DFT results

1. Bi2CaIn6 (C2/m, no. 12): r2SCAN+rVV10 plasma frequency 4.82 eV, rms Fermi velocity 8.14 ×10⁵ m/s, resistivity times mean free path 18.4 ×10⁻¹⁶ Ω m², lowest plasma frequency 4.43 eV, highest plasma frequency 5.17 eV, resistivity times mean free path along best axis 16.3 ×10⁻¹⁶ Ω m²